| crystal | symmetry | functional | result |
|---|---|---|---|
| Cd5PbS6 | C2/m | PET-OMat-S (machine-learned potential) | shear modulus (VRH average) 29.40 GPa; Hill Young's modulus EH 76.02 GPa; frequency of the highest optical mode at Γ in the computed cell 253.4 1/cm; mixing energy relative to PbS and CdS in the Fm3̄m structure 8.513 meV atom⁻¹; VRH Poisson's ratio 0.293; longitudinal wave speed cL in a polycrystal 4.063 km/s |
| RuOsTe₄ | P2/m | PET-OMAD-S (machine-learned potential) | lowest optical-branch frequency at the BZ center (negative for an imaginary mode) 89.10 1/cm |